PW6B95-D3(BJ)//ωB97X-D3(BJ) gives B(CH3)3 + NH2 → B(CH2)(CH3)2 + NH3 (abstraction, gas phase) a ΔH of reaction at 298 K of -45.7 kJ mol⁻¹.
HSE06 predicts that As on Ga's site in free-standing monolayer GaS (remark: such values missed their lab check) has an E(+/2+) - E_VBM of 0.32 eV, an E_CBM - E(+/2+) of 2.92 eV, a vacuum-referenced (+2/+1) charge transition level of -6.46 eV, an E(0/+) - E_VBM of 0.81 eV, an E_CBM - E(0/+) of 2.42 eV and a vacuum-referenced (+1/0) charge transition level of -5.96 eV.
r2SCAN gives a suspended (110)-oriented film, 5.05 nm in thickness, of RhAl (Pm-3m) (conduction along [1-10] at 300 K, 24 atomic planes thick) (remark: not checked against measurements) a conductance per unit width in the ballistic limit (Fermi energy shifted by -0.2 eV) of 22.2 G₀/nm, a conductance per unit width in the ballistic limit (Fermi energy shifted by -0.1 eV) of 22.9 G₀/nm, a conductance per unit width in the ballistic limit (Fermi energy shifted by +0.1 eV) of 25.9 G₀/nm and a conductance per unit width in the ballistic limit (Fermi energy shifted by +0.2 eV) of 29.8 G₀/nm.
B3LYP-D4/C-PCM predicts that HF2⁻-mediated Hf–O bond cleavage in Hf(OH)3–OY(OH)2(H2O) in water, a cluster model of doped or mixed HfO2 (3 extra explicit H2O, [etchant] = 1 M, incoming ligand coordinates to the metal first) (remark: this method missed its lab check; the metal has fewer neighbors than in many solids, so may react far more easily than its film; the metal may hold too few waters; ωB97M-V's barriers on metals are below measured ones; forms with a further bridge, which can be much lower, were left out) has a free-energy increase ΔG at 25 °C between the two states identified by ωB97M-V as setting the barrier of 78.0 kJ mol⁻¹.
rev-vdW-DF2 gives an ordered monolayer of the phosphonic acid C8H19O3P (R-PO(OH)2 → RPO3H* + H*, R = octyl, H* on a surface anion) on bare tetragonal SrTiO3(001), SrO-ended (Γ = 2.2 molecules nm⁻², 2/cell) (remark: this kind of calculation missed its lab check; such changes were mostly too negative; protons moved, so the layer isn't quite the equation's product; includes a rearrangement of the surface) a work function change upon coating (vacuum level shift, no band bending) of 2.06 eV.
B3LYP-D4/C-PCM gives the third transition state in the aqueous cleavage of the Ge-Ge bond of Ge(OH)3-GeH3 (a cluster model of germanium) by water (helped by H3PO4) (3 further explicit waters, etchant at 1 mol/L, associative path; at this point: Ge-O breaks) a Ge–Ge distance to the leaving group of 2.454 Å and an imaginary frequency (absolute value) of 59 1/cm.
PBE0-D3(BJ)//ωB97X-D3(BJ) predicts that the reactant-side complex (gas-phase silylation, ReCl5 + SiHCl3 → Re(SiCl3)Cl4 + HCl) (spin multiplicity 3) (remark: not checked against measurements; strong spin-orbit coupling is left out) has an enthalpy change from the free reactants at 298 K of -12.8 kJ mol⁻¹.
r2SCAN+rVV10 on rev-vdW-DF2 geometries gives an ordered monolayer of the phosphonic acid C12H24F3O3P (R-PO(OH)2 → RPO3H* + ½ H2, R = 12,12,12-trifluorododecyl) on Pt(111) (clean surface) (Γ = 5 molecules nm⁻², 1/cell) (remark: not checked against measurements; includes a rearrangement of the surface) an average reaction energy per adsorbate (uncoated surface and gas as reference, negative = favourable) of -2.02 eV.